With rev-vdW-DF2, we obtain for AuBrF (I-42d, tetragonal) a calculated band gap E_g of 1.37 eV.